triclinic La12SnGe4S28 (P1)
functional: r²SCAN
first-order pressure coefficient of the electronic gap: -2.4 meV/GPa
calculated volumetric deformation potential of the energy gap: 0.15 eV
B: 61.8 GPa

monoclinic Ba2InTaS6 (P2_1/c)
functional: r2SCAN+rVV10
first-order pressure coefficient of the electronic gap: 25.5 meV/GPa
calculated volumetric deformation potential of the energy gap: -1.89 eV
B: 74.0 GPa

triclinic NH4FeBr3 (P1)
functional: r2SCAN+U+rVV10
first-order pressure coefficient of the electronic gap: -35.8 meV/GPa
calculated volumetric deformation potential of the energy gap: 0.65 eV
calculated direct-gap volume deformation potential aV: 0.65 eV
log-log slope of magnetic moment versus volume: 0.04
B: 18.1 GPa

monoclinic Rb2SrCeO4 (P2/m)
functional: r²SCAN
first-order pressure coefficient of the electronic gap: 3.2 meV/GPa
calculated volumetric deformation potential of the energy gap: -0.22 eV
calculated direct-gap volume deformation potential aV: -0.36 eV
B: 69.2 GPa